At the r2SCAN level, orthorhombic In2Ag7Mg2 (Imm2, #44) shows an average Bader volume of Mg of 6.3 Å^3, an average Bader volume of Ag of 21.9 Å^3 and an average Bader volume of In of 22.0 Å^3.

According to r2SCAN, tetragonal Fe4TiHf3 (P4/mmm, #123) has an average Bader volume of Hf of 13.5 Å^3, an average Bader volume of Ti of 10.2 Å^3 and an average Bader volume of Fe of 16.8 Å^3.